[DFT-r2SCAN] MoSi2 (space group I4/mmm), C11b structure, in compression along [001], other stresses relaxed (remark: past the first instability in r2SCAN): strain energy at 30% compressive strain = 4274.2 meV atom⁻¹
[r²SCAN+rVV10 on r²SCAN geometries] one Mo atom inserted into a silicon-rich a-SiN:H network containing 13% hydrogen, Fermi level at mid-gap (remark: not checked against measurements; the glass is a bond-switching model; no lower charge was tried): q of the most stable charge state = 0.00 e
[DFT-HSE06] boron- and yttrium-codoped wurtzite AlN, with 12.5% and 12.5% of cation sites occupied, respectively, stress-free, one quasi-random Al36B6Y6N48 cell (remark: not checked against measurements): lattice parameter a = 3.166 angstrom, lattice parameter c = 4.982 angstrom
[PBE0-D3(BJ)//ωB97X-D3(BJ)] the gas-phase dissociative ionization e⁻ + Zr(OEt)2 → Zr(OEt)⁺ + OEt + 2 e⁻ (remark: not checked against measurements; a ground state's spin is unsure; a structure keeps a stray imaginary mode): thermochemical reaction threshold ΔE(0 K) = 10.55 eV